With r2SCAN on HSE06 geometries, we obtain for the N–Ga complex (N_O–Ga_Hf) in HfZrO4 [No. 7] (polar orthorhombic phase, Hf and Zr in alternate (001) planes, charge +1, spin 1/2, on the O site with 2 Hf and 1 Zr at a mean 2.11 Å, about C1 symmetry, nucleus: Zr with 7 O at 2.04 to 2.31 Å, 3.08 Å from the atom with the most spin) a quadrupole coupling eQVzz/h of ⁹¹Zr of -41.9 MHz and a net spin on the atom (in its Voronoi cell) of 0.011 electrons.